First-principles data

AlTa<sub>2</sub>C (P6<sub>3</sub>/mmc, #194), Ge replacing Al
functional: DFT (r2SCAN)
atomic magnetic moment of germanium: 0 μB
trace of the relaxation volume tensor: -1.2 Å³
minimum Ge-Ta distance: 2.81 Å
minimum Ge-Al distance: 3.14 Å